Calculated properties

## amorphous InGaZnO4 of low density (5.24 g/cm³), O atom (bonded to 1 In and 2 Zn at 1.89 to 2.08 Å), defect-free, quenched sample 6
HSE06 on r2SCAN geometries results
remark: such values missed their lab check; a learned potential made the glass
quadrupole coupling C_Q of ¹⁷O: 5.48 MHz